First-principles data

| formula | symmetry | case | method | work function [eV] |
|---|---|---|---|---|
| TiTaMoRh | F-43m | (110) surface, 8.8 Å film | r²SCAN | 4.58 |